First-principles data

Zr4NiSi4 [C2/m] by PBEsol -> volume 16.4 A^3/atom
As3Ga2In3P2 [#44], -3.6% biaxial strain in the (010) plane by PET-OMat-S (machine-learned potential) -> energy difference ΔE with respect to the unstrained lattice 25.62 meV/atom, average of the two in-plane principal stresses (tension taken as positive) -4.433 GPa
CrCo2Ni9 [P4/mmm] by MACE-MPA-0 (machine-learned potential) -> minimum optical phonon frequency ω_min at the Γ point (imaginary modes negative) 112.5 cm⁻¹
scandium zirconium iron germanide ScZrFeGe2 [#12] by AM05 -> density of states N(E) averaged over approximately EF ± 0.2 eV 0.717 states/eV per atom
Mg2GdCu [I4/mmm], on the lattice of Mg2GdAg by LDA (VWN) -> density of states N(E) averaged over approximately EF ± 0.4 eV 1.320 states/eV per atom, highest spin magnetic moment among all atomic sites 7.058 μ_B
lanthanum scandium oxide LaSc3O6 [#44] by r2SCAN -> conduction-band effective mass 2.10 mₑ
chromium nickel arsenide CrNi6As [#123] by MACE-MPA-0 (machine-learned potential) -> E_f -0.07 eV per atom
IO6PbSc [#149] by M05 -> absorption edge at α = 10 μm⁻¹ 4.957 eV, 589 nm reflectivity 10.18 %, n(589 nm) 1.937, 589 nm extinction coefficient 0.000, n(193 nm) 2.389, 193 nm extinction coefficient 0.492
zirconium niobium tungsten sulfide Zr2NbWS8 [#44] by GFN1-xTB (tight binding) -> density of states N(E) averaged over approximately EF ± 0.4 eV 0.616 states/eV per atom
beta-MoNi4 by r2SCAN -> unit-cell edge length a 5.675 angstrom, c 3.522 angstrom, mass per unit volume 9.681 g cm⁻³, avg. NN distance rNN 2.508 angstrom, min. Mo–1NN distance 2.519 angstrom, longest center-to-vertex distance in the Mo coordination polyhedron 2.539 angstrom [measured: a = 5.72, c = 3.56 Å (D1a)]
Cu2Se3 [R-3m] by HSE06+D3(BJ) -> density of states N(E) averaged over approximately EF ± 0.2 eV 0.447 states/eV per atom
C8H10INO [#2] by HSE06+D3 -> calculated lowest direct band-gap energy E_dir 3.203 eV
KLu2OP2Rb [#107] by r2SCAN -> directional harmonic mean hole mass ⟨1/mh*⟩⁻¹ 1.106 mₑ
lead iron fluoride PbFe2F6 [#162] by r2SCAN -> mass per unit volume 5.381 g cm⁻³, avg. NN distance rNN 2.111 angstrom, unit-cell edge length a 5.313 angstrom, c 5.465 angstrom, average distance from the Fe site to its 6 nearest neighbors 2.068 angstrom
intermetallic Sc3CoIn2 [#123] by PBEsol+SOC -> density of states N(E) averaged over approximately EF ± 0.2 eV 0.577 states/eV per atom, highest spin magnetic moment among all atomic sites 0.666 μ_B, largest absolute orbital contribution to an atom's magnetic moment 0.033 μ_B
chromium iridium arsenide CrIr5As [#123] by PBEsol -> volume 14.5 A^3/atom
titanium gallium chloride TiGaCl6 [#148] by PBEsol -> volume 21.5 A^3/atom
Sn3Ge7C6 [R3m] by r2SCAN -> volume 16.2 A^3/atom
intermetallic CoPdSn2 [#164] by r2SCAN -> volume 18.4 A^3/atom
HfN2SiV4 [#187] by vdW-DF3-opt2 -> density of states N(E) averaged over approximately EF ± 0.2 eV 0.870 states/eV per atom
C2H6Hg [#14] by r2SCAN+D3(BJ) (remark: doubtful) -> directional harmonic mean hole mass ⟨1/mh*⟩⁻¹ 2.149 mₑ
Hf2V3Fe [R-3m] by MACE-MPA-0 (machine-learned potential) -> volume 15.7 A^3/atom
AsPRb2Si [#46], on the lattice of K2SiAsP by HSE06 -> calculated lowest direct band-gap energy E_dir 2.475 eV, directional harmonic mean hole mass ⟨1/mh*⟩⁻¹ 0.733 mₑ
CS2 [#64], at 0.5 GPa by rVV10 (remark: doubtful) -> directional harmonic mean hole mass ⟨1/mh*⟩⁻¹ 0.935 mₑ